{"compound": "hexagonal InScSe2", "space_group": "P63/mmc, no. 194", "method": "r2SCAN+rVV10", "bulk modulus [GPa]": 48}